Calculated properties

Bi2O8Se2 [C2/c, No. 15], (001)-oriented surface
functional: r2SCAN+D3
semilocal ionisation energy: 8.80 eV
semilocal electron affinity: 5.57 eV

ZrHf2O6 [P21/c, No. 14], (11-3)-oriented surface, against: InP
functional: r2SCAN
semilocal ionisation energy: 7.18 eV
semilocal electron affinity: 2.82 eV

Mo2Ga3S7 [P-6, No. 174], (0001)-oriented surface
functional: r2SCAN+rVV10
semilocal ionisation energy: 5.72 eV
semilocal electron affinity: 4.20 eV

W2ZrO8 [C2, No. 5], (001)-oriented surface
functional: r2SCAN+rVV10
semilocal ionisation energy: 9.02 eV
semilocal electron affinity: 7.28 eV

AlTlO3 [Pnma, No. 62], (121)-oriented surface
functional: r2SCAN+rVV10
semilocal ionisation energy: 6.78 eV
semilocal electron affinity: 5.52 eV

BaSr(O2)2 [C2/m], (100) surface
functional: r2SCAN
semilocal ionisation energy: 4.79 eV
semilocal electron affinity: 1.85 eV

BeAu2O4HF [Cmcm, No. 63], (010)-oriented surface
functional: r2SCAN+rVV10
semilocal ionisation energy: 8.41 eV
semilocal electron affinity: 6.62 eV

HfBa2O4 [I4/mmm, No. 139], (001)-oriented surface
functional: r2SCAN+rVV10
semilocal ionisation energy: 3.92 eV
semilocal electron affinity: 0.16 eV

ZnCuSeCl [Pmmn, No. 59], (001)-oriented surface
functional: r2SCAN+rVV10
remark: the crystal distorts in a learned potential
semilocal ionisation energy: 5.03 eV
semilocal electron affinity: 4.60 eV

Ac2La6O10NF [P2/m, No. 10], (001)-oriented surface
functional: r2SCAN
semilocal ionisation energy: 3.92 eV
semilocal electron affinity: 1.19 eV

RaSiN2 [Cmce, No. 64], (001)-oriented surface
functional: r2SCAN+rVV10
semilocal ionisation energy: 3.42 eV
semilocal electron affinity: 0.15 eV

GaClF2 [P-1, No. 2], (001)-oriented surface
functional: r2SCAN+rVV10
semilocal ionisation energy: 8.21 eV
semilocal electron affinity: 4.58 eV

ZnLi2SiS4 [Pmn21, No. 31], (010)-oriented surface
functional: r2SCAN+rVV10
semilocal ionisation energy: 5.83 eV
semilocal electron affinity: 2.42 eV

Cs2LiAlAs2 [Ibam], (010) surface
functional: r2SCAN+rVV10
semilocal ionisation energy: 1.51 eV
semilocal electron affinity: -0.15 eV

BeCs2I4 [P21/m, No. 11], (10-1)-oriented surface
functional: r2SCAN+rVV10
remark: edges about 0.8 eV deeper on a face of like energy
semilocal ionisation energy: 5.34 eV
semilocal electron affinity: 0.81 eV

TlYS2 [R-3m], (10-14) surface
functional: r2SCAN+rVV10
semilocal ionisation energy: 4.35 eV
semilocal electron affinity: 2.62 eV